DFT results

the reactant complex of the gas-phase oxidative addition RuH2(PF3)3 + CH3CH2I → RuH2(C2H5)I(PF3)3, singlet by ωB97X-D3(BJ) → S − S(separated reactants) at 298 K and 1 bar -182.9 J/(mol K), Hirshfeld group charge Q of the atoms originating from the first reactant -0.22 e
m-HfO$_2$, N–Ba defect pair (N$_{O}$–Ba$_{Hf}$), charge +2, spin 1/2, on the O site with 3 Hf at a mean 2.08 Å, about C1 symmetry, nucleus: N with 2 O at 1.34 to 1.36 Å, 2 Hf at 2.26 to 2.67 Å and 1 Ba at 2.85 Å, part of the defect and with the most spin by r2SCAN on HSE06 geometries → e²Qq/h (¹⁴N) 5.21 MHz, net unpaired spin inside the atomic Voronoi polyhedron 0.605 electrons
a free-standing (101) film of 6 cation layers cut from anatase (I41/amd) TiO2, 2×1 cell, bare, doped with 1 Hf for Ti per 39 Å² cell, dopants in the outermost cation layer by r2SCAN+rVV10 (remark: this method missed its lab check) → segregation energy from the film's middle (negative if favorable) -0.052 eV per Hf
aqueous conversion of H$_3$PO$_4$ + In(OH)$_2$(OInCl$_2$(H$_2$O))(H$_2$O) into P(O)(OH)$_2$(OInCl$_2$(H$_2$O)) + In(OH)$_3$(H$_2$O), 1 M in pure H2O, no dissociation, no explicit solvent waters by PBE0-D3(BJ)/SMD//B3LYP-D4 (remark: checked against only a few measurements) → ΔG of reaction (25 °C) 4.1 kJ/mol